First-principles data

- Ca2ScO3 (Immm): DFT (r2SCAN) formation energy per atom -3.13 eV per atom
- Mg4CdTe5 (P3m1): hybrid DFT (HSE06) computed minimum direct band gap 2.49 eV, computed band gap in the presence of spin-orbit coupling 2.20 eV
- TiNb2C3 (C2/m), (131) surface: DFT (r2SCAN) γ_surf 1.65 J/m2
- Ca5Si2O8(SO4) (Pnma): DFT (r2SCAN) crystal density 2.99 g cm⁻³, energy above the lowest-energy combination of other phases 2 meV atom⁻¹, energy of cohesion 5.88 eV per atom [expt.: density 2.95 g/cm³ (silicocarnotite type, single crystal, measured density)]
- W4Mo (I4/m): DFT (r2SCAN) elongation of the Wulff shape 1, flatness of the crystal's equilibrium form 1, fraction of the Wulff shape covered by the predominant {hkl} family 42.5 %, surface energy weighted by Wulff facet area fractions 3.55 J/m2, ΔE_f (5 nm particle) 0.442 eV per atom, degree of sphericity of the equilibrium crystal habit 0.95
- Al5Ge(131) slab (Cmmm): DFT (r2SCAN) γ_surf 0.75 J/m2
- Nd6P4Te (Cmcm): DFT (r2SCAN) (remark: 4f moments left out; the magnetic order is undecided) maximum on-site magnetic moment 0.06 Bohr magnetons, μ_0M 0.03 T, absolute value of the spin polarization at E_F 7 %
- BaAc8Ir4(10-1) slab (C2/m): RPBE RPBE adsorption energy of H -0.511 eV, CO adsorption energy (RPBE) -1.49 eV, difference in adsorption energy (H minus CO) calculated with the RPBE functional 0.98 eV
- Ti3C (Immm): DFT (r2SCAN) crystal density 4.42 g cm⁻³, energy above the lowest-energy combination of other phases 80 meV atom⁻¹, energy of cohesion 5.90 eV per atom, density of states at the Fermi level 0.90 per eV per atom
- MnPt4Cu3 (R-3m): DFT (r2SCAN) volume per atom 14.0 Å³ per atom
- Co6Si2B (P-62m), dilute limit of P doping: DFT (r2SCAN) E_sol(P) -0.92 eV, enthalpy of solution of P at saturation 0.45 eV, change in supercell volume due to one P atom -1.2 Å^3
- Pr2MnN3 (Immm): r2SCAN+rVV10 (remark: 4f moments left out) maximum on-site magnetic moment 2.87 Bohr magnetons, μ_0M 0.00 T, absolute value of the spin polarization at E_F 0.00 %, ferromagnetic stabilization energy relative to the lowest competing magnetic order -177 meV per magnetic atom